First-principles data

the aqueous oxidation of the Ge-Ge bond of GeH(GeH3)(SiH3)-GeH3 (a cluster model of SiGe) by peracetic acid, 3 further explicit waters, etchant at 1 mol/L, one-step oxidation / ωB97M-V/C-PCM//B3LYP-D4 (remark: this method missed its lab check; probably too high, as this functional overestimates saddles with a long O-O bond) / ΔG‡ (separated-reactant reference), 2 Ge-O bonds form while Ge-Ge and O-O break and H transfers, 25 °C 164.5 kJ/mol
amorphous Ga-Zn-O with Ga:Zn = 1:5, Zn atom (bonded to 4 O; 3.98 Å from the defect) at an O vacancy holding two H (charge 0; as two H on metals; the missing O was bonded to 4 Zn; nearest metals Zn at 2.0 Å, Zn at 2.1 Å, Zn at 2.4 Å, Zn at 2.8 Å and Zn at 2.9 Å) / HSE06 on r2SCAN geometries (remark: such values missed their lab check; a learned potential made the glass; includes a lasting rearrangement of the glass) / ⁶⁷Zn quadrupolar coupling constant C_Q -18.4 MHz
(OH + H)/Si(100)-(2×1) (one pair per dimer, all OH on one side of the row), S atom (in COS; bonded to C) of reacted COS (inserted into a surface Si-Si bond), at a coverage of 0.85/nm² / PBEsol ΔSCF on r2SCAN+rVV10 geometries (remark: its lab check passed, but had no case like this; the surface is metastable, as it has a lower form; other products may be lower; less sure, as electrons probably drifted into a level that the hole pulls down) / binding energy E_b of the sulfur 2p3/2 level with respect to the vacuum level of the surface without adsorbates (calibrated to one measured line) 166.20 eV
(0001) surface of β-Si₃N₄ bearing 6.0 NH₂ and 6.0 NH per square nanometer, band of the symmetric Mo-F stretch of F bonded to Mo (mixed with the motion of the slab's own bonds; one mode per cell) at the reacting site after the step N-H* + MoF6 → N-MoF5* + HF, cell covering 1.5 square nanometres / GGA-PBEsol (remark: not checked against measurements; other bonds also changed, which the equation doesn't show; the product may have lower forms; less sure, as it couples to atoms that were held) / infrared intensity per cell for polarization perpendicular to the surface 5.0 km/mol
alpha-alumina (space group R-3c, no. 167), Ge_Al-Oᵢ complex, charge 0, spin 1/2, about C1 symmetry, nucleus: O with 1 Ge at 1.84 Å, 1 O at 1.85 Å and 2 Al at 1.90 to 2.02 Å, part of the defect, 1.85 Å from the atom with the most spin / HSE (remark: this charge is never the stable one) / a_iso(¹⁷O) -68.5 MHz / ¹⁷O dipolar hyperfine coupling T (A∥ = a_iso + 2T) -77.3 MHz / quadrupolar coupling constant χ of oxygen-17 5.08 MHz / asymmetry of the EFG tensor 0.35 / atomic spin population (Voronoi partitioning) 0.429 electrons / atomic s spin population ρ_s (PAW sphere) 0.011 electrons
Zn₂SiO₄ glass, reaction Si-O + NH3 → Si-NH2 + H-O of one molecule with one Si-O bond, attack at Si with 4 O nearest neighbors, breaking a typical 1.61 Å bond to O, which has 1 Si and 2 Zn neighbors and bond angles of 108° and 143° with that bond / r2SCAN+rVV10 (remark: a learned potential made the glass; other bonds change too; the attacked bond doesn't fully break) / ZPE correction to the barrier measured from the separated reactants (free gas and empty glass) 0.07 eV / ΔE_ZPE for the reaction (starting from the free gas and the empty glass) 0.14 eV
VN (space group P-6m2), Mn migration by the vacancy mechanism, on V's site, paired with a vacancy of V / PBEsol on r2SCAN geometries (remark: not checked against measurements) / vacancy–solute binding energy, positive for attraction -0.13 eV
a shorted capacitor of polar (Pca21) Hf0.5Zr0.5O2 (111) between Ir(111) electrodes, 6 cation planes thick, ordered alloy, fcc Ir strained to fit the film, abrupt single-domain model, polarization counted from cubic fluorite, with 1/2 N added for each outermost cation at its top interface, polarized away from the top interface, planes counted from the interface that the polarization points away from / r2SCAN+rVV10 (remark: not checked against measurements) / mean cation Bader charge q_Bader in cation plane 1 2.64 e / mean cation Bader charge q_Bader in cation plane 2 2.68 e / mean cation Bader charge q_Bader in cation plane 3 2.67 e / mean cation Bader charge q_Bader in cation plane 4 2.67 e / mean cation Bader charge q_Bader in cation plane 5 2.67 e / mean cation Bader charge q_Bader in cation plane 6 2.56 e
clean Rh(111), Co atom (in C5H5Co; bonded to 5 C, and to 3 Rh of the surface) of the adsorbed product of the step Co(C5H5)(CO)* → Co(C5H5)* + CO* (earlier: CoCp(CO)2 dissociates at its bond to CO), at a coverage of 1.01/nm² / RPBE ΔSCF on r2SCAN+rVV10 geometries (remark: not checked against measurements; may be in another magnetic state; the product may have lower forms; less sure for a transition metal in a compound) / core-level Co 2p3/2 binding-energy shift (relative to Co bonded to 7 C in gaseous CoCp(CO)2, after adding the adsorbate-free surface's work function) -3.04 eV
HBr-induced Al–O bond scission in Al(OH)₂(H₂O)-OSi(OH)₃ (a cluster representing aluminum silicate) in water, 3 additional explicit water molecules, 1 M preassociated etchant, incoming ligand binds to the metal first / PBE0-D3(BJ)/SMD//B3LYP-D4 (remark: this method missed its lab check; includes the metal's uptake of water; the metal may hold too few waters; forms with a further bridge, which can be much lower, were left out) / G(reactant complex) − G(separated reactants) at 25 °C -27.7 kJ/mol
tantalum carbide (space group Fm-3m, no. 225), potassium diffusion via vacancies, substitutional on the Ta site, paired with V_Ta / PBEsol on r2SCAN geometries (remark: not checked against measurements) / vacancy–solute binding energy, positive for attraction -0.13 eV
ordered Sc₀.₁₂₅Al₀.₈₇₅N (space group Cm, no. 8), Pd_Sc, ordered phase of the alloy / DD-RSH-CAM / ZPL for capture of a valence-band hole (initial charge state -1) 3.17 eV / Franck–Condon relaxation energy on hole trapping by the -1 charge state 0.57 eV / average phonon energy ⟨ħω⟩ for hole trapping at a defect of charge -1 81 meV / lower bound on the electron–phonon coupling strength (Huang–Rhys S) for hole capture at defect charge -1 7.0 / classical activation energy for non-radiative capture of a hole by the defect with charge -1 3.00 eV / luminescence band maximum for radiative capture of a hole by the defect with charge -1 2.60 eV
amorphous In-Zn oxide (In:Zn = 1:2), Zn atom (bonded to 4 O; 3.08 Å from the defect) at an O vacancy holding two H (charge 0; as two H on metals; the missing O was bonded to 1 In and 3 Zn; nearest metals Zn at 1.8 Å, In at 1.8 Å, Zn at 2.2 Å, Zn at 2.7 Å and In at 3.2 Å) / HSE06 on r2SCAN geometries (remark: such values missed their lab check; a learned potential made the glass) / ⁶⁷Zn quadrupolar coupling constant C_Q 11.6 MHz
hexagonal lanthanum oxide, Ge_La-Ge_La complex, charge +1, spin 1/2, about C1 symmetry, nucleus: La with 7 O at 2.31 to 3.03 Å, 4.89 Å from the atom with the most spin / DD-PBE0 on HSE06 geometries (remark: this charge is never the stable one; the isotropic part lacks core polarization) / isotropic part of the ¹³⁹La hyperfine tensor 13.4 MHz / lanthanum-139 axial hyperfine parameter b (with A∥ = a + 2b) 2.43 MHz
Al8SbAs7 (space group F-43m), Sn on Sb's site, an ordered alloy / HSE (remark: a lower state may be missing; not checked against measurements) / acceptor level (0/−1) above E_v 0.73 eV / acceptor level (0/−1) below E_c 0.93 eV
one V atom on free-standing monolayer 1H-WSe2 with a vacancy of one W and three of its Se neighbours (cut from the upper face), where it lands from below / r2SCAN+rVV10 / Bader charge of V 1.11 e / μ_V (Hirshfeld) 0.93 μ_B / N↑ − N↓ 1 μ_B / minimum V–Se distance 2.39 angstrom / minimum V–W distance 2.92 angstrom
Pt(PF₃)₄/O₃ process for Pt, Pt(PF₃)₄(g) + 4 O₃(g) → Pt(s) + 4 POF₃(g) + 4 O₂(g) / ωB97M-V with measured sublimation enthalpies (remark: this method missed its lab check) / ΔH_rxn(298 K) -17.72 eV
Al(iPr-amd)(CH₃)/Ni₂Al₃(10-11) (Al-terminated), iPr-amd: N,N'-diisopropylacetamidinate / r2SCAN+rVV10//rev-vdW-DF2 (remark: the same calculation in rev-vdW-DF2 missed its lab check) / formation energy w.r.t. Al(s) + CH₄(g) + NH₃(g) + H₂(g) 5.10 eV
amorphous In-Ga-O with In:Ga = 1:5, Ga atom (bonded to 4 O; 3.61 Å from the defect) at an O vacancy holding one H (charge -1; as H on metal; the missing O was bonded to 1 In and 2 Ga; nearest metals Ga at 1.3 Å, Ga at 1.8 Å, In at 2.4 Å, Ga at 3.1 Å and Ga at 3.6 Å) / r²SCAN (remark: not checked against measurements; a learned potential made the glass; the structure isn't a minimum in HSE06; it may ionize in a larger cell; metals trap two of the electrons, and in HSE06 such forms are almost never as stable as charge +1; without the cell's charged background, about 0.2 eV higher per unit of positive charge; with the core hole its sign may differ) / initial-state chemical shift of the Ga 1s binding energy from its mean in the defect-free film -0.37 eV / ΔE_B(Ga 1s, initial state) with respect to the same site in the defect-free cell -0.08 eV
cubic scandium oxide, Al_Sc-N_O complex, energetically preferred configuration in each charge state / r²SCAN (remark: the pair may not be bound; not checked against measurements) / relaxation volume in charge state -1 with the Fermi level at the valence band maximum -4.8 Å³ / Ω_rel for q = -1 with E_F at the conduction-band minimum -6.1 Å³ / min. slope of formation energy vs. (001) biaxial tensile strain across orientational variants of the defect, q = -1, E_F = VBM 58 meV/% / biaxial strain coefficient of the defect formation energy ((001) plane, tensile positive), highest value over all orientations, charge state -1, Fermi energy at the valence-band edge 64 meV/% / lowest slope of formation energy vs. tensile strain among defect orientations, uniaxial stress along [110], charge -1, Fermi level at the valence band maximum 7 meV/% / maximum strain derivative of the defect formation energy over orientations, uniaxial tension along [110], charge state -1, Fermi level at the VBM 37 meV/%
C on Si's site with added F near the interface of nitrided SiO2 on the polar faces of 4H-SiC, d = 0.7 Å into 4H-SiC, interface 1, 4H-SiC (0001) (Si face)/nitrided SiO₂ / HSE (remark: one site in one model; not checked against measurements) / F trapping energy relative to the F interstitial 7.3 Å into 4H-SiC (positive = bound), E_F = E_V of 4H-SiC 5.86 eV / energy gained by moving F from an interstitial site 7.3 Å into 4H-SiC to the bound site, E_F at the gap centre of 4H-SiC 5.15 eV / energy gained by moving F from an interstitial site 7.3 Å into 4H-SiC to the bound site, E_F at the conduction-band edge of 4H-SiC 5.07 eV
gaseous nBuSH, name: 1-butanethiol / G0W0@ωB97X-D3(BJ)//ωB97X-D3(BJ) / binding energy of occupied level 1, counted from the highest, with levels of like energy grouped 9.3 eV / binding energy of occupied level 2, counted from the highest, with levels of like energy grouped 11.5 eV / binding energy of occupied level 3, counted from the highest, with levels of like energy grouped 12.2 eV / binding energy of occupied level 4, counted from the highest, with levels of like energy grouped 12.6 eV / binding energy of occupied level 5, counted from the highest, with levels of like energy grouped 13.0 eV / binding energy of occupied level 6, counted from the highest, with levels of like energy grouped 14.2 eV
Cl diffusion along the coincidence interface of Ir(111) with Ti-terminated TiN(111), matched at 16:13 surface cells, rotated by 13.9°, TiN strained by 0.8% and 0.8% / GGA-PBEsol (remark: the same calculation in r2SCAN missed its lab check; an idealized interface) / migration energy of the substitutional chlorine–iridium vacancy complex along [-101] 3.97 eV / migration energy of the substitutional chlorine–iridium vacancy complex along [1-21] 3.97 eV / E_m^[-101] (Cl interstitial/interstitialcy) 2.04 eV / E_m^[1-21] (Cl interstitial/interstitialcy) 2.04 eV
tantalum nitride (space group Fm-3m, no. 225), free-standing (110) nanofilm (thickness 1.87 nm), thickness of 12 atomic planes / PBEsol on rescaled r2SCAN geometries (remark: this method missed its lab check on elements' work functions) / work function 4.19 eV